Computed values

CaAl2As2 (space group P63/mmc), on the lattice of CaTl2As2 | r²SCAN | G_VRH 28.04 GPa | Hill-averaged Young's modulus 60.10 GPa | elastic tensor component C11 63.23 GPa | elastic tensor component C12 4.82 GPa | elastic tensor component C13 1.50 GPa